Calculated properties

compound; space group; functional; cohesive energy [eV/atom]
L12 Cu₃Au; Pm-3m, cubic; r2SCAN; 3.81